Computed values

GGA-PBEsol predicts that Rh on C's site in 4H-SiC (P63mc) (4H polytype, quasi-cubic (k) C site, charge +1) (remark: from a small supercell, whose images affect the defect strongly) has a smallest eigenvalue of the on-site force-constant matrix of Rh of 18.8 eV/Å², a Rh self-force constant in the principal direction of intermediate stiffness of 18.8 eV/Å² and an on-site spring constant k_max of rhodium in the direction of greatest stiffness of 24.6 eV/Å².